Compound  Symmetry  Case  Method  Result
MoPd9Ag2  P4/mmm, tetragonal  Pt-for-Pd substitution (site 1 of 4), 1 out of 18  hybrid DFT (HSE06)  N(E) within ~0.4 eV of EF 0.619 states/eV per atom
LiCu3TiTe4  P-43m, cubic  -  hybrid DFT (HSE06)  median energy of optical transitions 4.681 eV